First-principles data

Fe5Pb (Cmmm) / PET-OMat-S (machine-learned potential) / lowest optical phonon at the zone centre (negative if imaginary): 68.64 cm⁻¹
ZrInSn (Cmcm) / PET-MAD-S 1.6 (machine-learned potential) / lowest optical phonon at the zone centre (negative if imaginary): 57.51 cm⁻¹
Y4Ag3Hg (P4/mmm) / PET-MAD-S 1.6 (machine-learned potential) / lowest optical phonon at the zone centre (negative if imaginary): 42.88 cm⁻¹
MgSn2As2 (Cmc21) / PET-MAD-S 1.6 (machine-learned potential) / lowest optical phonon at the zone centre (negative if imaginary): 30.57 cm⁻¹
PbGe5 (P21/m) / MACE-MPA-0 (machine-learned potential) / lowest optical phonon at the zone centre (negative if imaginary): 37.18 cm⁻¹
Ba3P2O2Se6 (P-3m1) / MACE-MPA-0 (machine-learned potential) / lowest optical phonon at the zone centre (negative if imaginary): -31.84 cm⁻¹
C4H8N2Te4 (C2/m) / rVV10 / lowest optical phonon at the zone centre (negative if imaginary): 25.38 cm⁻¹
ZrCu4Ga (F-43m) / HSE12 / lowest optical phonon at the zone centre (negative if imaginary): 83.73 cm⁻¹
ScNbF8 (Amm2) / PET-MAD-S 1.6+D3(BJ) (machine-learned potential) / lowest optical phonon at the zone centre (negative if imaginary): 79.30 cm⁻¹
TiNi2In (P4/mmm) / BEEF-vdW / lowest optical phonon at the zone centre (negative if imaginary): 101.7 cm⁻¹
Cr3W3Ge2 (R32) / MACE-MPA-0 (machine-learned potential) / lowest optical phonon at the zone centre (negative if imaginary): 90.85 cm⁻¹
BaSrFe2O6 (P4/mmm) / PET-OMat-S (machine-learned potential) / lowest optical phonon at the zone centre (negative if imaginary): 103.7 cm⁻¹
In3Al4AsP6 (R3m) / PET-OMAD-S (machine-learned potential) / lowest optical phonon at the zone centre (negative if imaginary): 31.41 cm⁻¹
Hf2NbNi4Ge4 (Immm) / MACE-MPA-0 (machine-learned potential) / lowest optical phonon at the zone centre (negative if imaginary): 74.59 cm⁻¹
TaNb2VN4 (Pmm2) / DFT-PBEsol / lowest optical phonon at the zone centre (negative if imaginary): 184.7 cm⁻¹
C11H15CuCl2N2O2 (P1) / r2SCAN+D3(BJ) / lowest optical phonon at the zone centre (negative if imaginary): 35.36 cm⁻¹
Ta4CoCu3Al4 (Amm2) / EAM (force field) / lowest optical phonon at the zone centre (negative if imaginary): -60.09 cm⁻¹
dhcp aluminium / DFT-PBEsol / lowest optical phonon at the zone centre (negative if imaginary): 84.86 cm⁻¹
V2PtPdGa2 (P-6m2) / SevenNet-l3i5 (machine-learned potential) (remark: not the ground state) / lowest optical phonon at the zone centre (negative if imaginary): 52.26 cm⁻¹
Mg2ZnGe2O7 (P-421m) / MACE-MPA-0 (machine-learned potential) / lowest optical phonon at the zone centre (negative if imaginary): -147.9 cm⁻¹
InSbSe2 (P4/mmm) / GAM / lowest optical phonon at the zone centre (negative if imaginary): -118.8 cm⁻¹
SnTiBr6 (Fm-3m) / DFT (LDA) / lowest optical phonon at the zone centre (negative if imaginary): -65.04 cm⁻¹
Au2Ag6As (Immm) / PET-OMAD-S (machine-learned potential) / lowest optical phonon at the zone centre (negative if imaginary): 44.28 cm⁻¹
ordered Ga0.2Al0.8P0.2As0.8 (Imm2) / MACE-MPA-0 (machine-learned potential) / lowest optical phonon at the zone centre (negative if imaginary): 67.51 cm⁻¹